Computed values

Calculations on Zr6NbRh5 (Immm) with DFT (r2SCAN) yield a ρλ figure of merit along the worst transport axis of 17.9 ×10⁻¹⁶ Ω m².
With DFT (r2SCAN), we obtain for CoHfSc (C2/m) a ρλ figure of merit along the worst transport axis of 42.4 ×10⁻¹⁶ Ω m².
Calculations on NSc2Te (R-3m) with DFT (r2SCAN) yield a ρλ figure of merit along the worst transport axis of 138 ×10⁻¹⁶ Ω m².
With DFT (r2SCAN), we obtain for Al4Au2GeLa (P4/nmm) a ρλ figure of merit along the worst transport axis of 39.3 ×10⁻¹⁶ Ω m².
With DFT (r2SCAN), we obtain for CaCu2Ge2 (P4/nmm) a ρλ figure of merit along the worst transport axis of 15.0 ×10⁻¹⁶ Ω m².
With DFT (r2SCAN), we obtain for MgPt6V (P4/mmm) a ρλ figure of merit along the worst transport axis of 17.6 ×10⁻¹⁶ Ω m².
With DFT (r2SCAN), we obtain for TiPdCu2Zn (P21/m) a ρλ figure of merit along the worst transport axis of 28.1 ×10⁻¹⁶ Ω m² and a charge-current spin polarization Pj of 3 %.
Calculations on Ga2MnSc6 (P-62m) with DFT (r2SCAN) yield a ρλ figure of merit along the worst transport axis of 95.6 ×10⁻¹⁶ Ω m² and a charge-current spin polarization Pj of 6 %.
Calculations on HfNi15Zn4 (P4/mmm) with DFT (r2SCAN) yield a ρλ figure of merit along the worst transport axis of 36.8 ×10⁻¹⁶ Ω m² and a charge-current spin polarization Pj of 23 %.
With DFT (r2SCAN), we obtain for NbW6Zr (P4/mmm) a ρλ figure of merit along the worst transport axis of 8.77 ×10⁻¹⁶ Ω m².
With DFT (r2SCAN), we obtain for Ag4Au3In (Immm) a ρλ figure of merit along the worst transport axis of 15.6 ×10⁻¹⁶ Ω m².
Calculations on AuCo2Nb2 (P4/mbm) with DFT (r2SCAN) yield a ρλ figure of merit along the worst transport axis of 21.8 ×10⁻¹⁶ Ω m².
With DFT (r2SCAN), we obtain for GaSc4Zn (P21/m) a ρλ figure of merit along the worst transport axis of 32.5 ×10⁻¹⁶ Ω m².
With DFT (r2SCAN), we obtain for B4Fe4La (P42/n) a ρλ figure of merit along the worst transport axis of 51.0 ×10⁻¹⁶ Ω m².
Calculations on Cr2MnV3 (P4/mmm) with DFT (r2SCAN) yield a ρλ figure of merit along the worst transport axis of 11.2 ×10⁻¹⁶ Ω m² and a charge-current spin polarization Pj of -33 %.
With DFT (r2SCAN), we obtain for GeSi2Ta5 (I4/mcm) a ρλ figure of merit along the worst transport axis of 17.4 ×10⁻¹⁶ Ω m².
With DFT (r2SCAN), we obtain for InNb3 (Cmcm) a ρλ figure of merit along the worst transport axis of 23.4 ×10⁻¹⁶ Ω m².
Calculations on AgBr6K2Mn (P21/c) with r2SCAN+U+rVV10 yield a ρλ figure of merit along the worst transport axis of 109 ×10⁻¹⁶ Ω m² and a charge-current spin polarization Pj of 100 %.
With DFT (r2SCAN), we obtain for Rh5CuAl4 (P4/mmm) a ρλ figure of merit along the worst transport axis of 33.2 ×10⁻¹⁶ Ω m².
With DFT (r2SCAN), we obtain for SrRu2Ge3 (Cmcm) a ρλ figure of merit along the worst transport axis of 20.0 ×10⁻¹⁶ Ω m².
Calculations on Ta2Rh3Zn (P-3m1) with DFT (r2SCAN) yield a ρλ figure of merit along the worst transport axis of 21.3 ×10⁻¹⁶ Ω m².
Calculations on Hf (P63/mmc) with DFT (r2SCAN) yield a ρλ figure of merit along the worst transport axis of 15.3 ×10⁻¹⁶ Ω m².
Calculations on Co2RhSi2Y (Imma) with DFT (r2SCAN) yield a ρλ figure of merit along the worst transport axis of 58.3 ×10⁻¹⁶ Ω m².
Calculations on B4VY (Pbam) with DFT (r2SCAN) yield a ρλ figure of merit along the worst transport axis of 73.6 ×10⁻¹⁶ Ω m².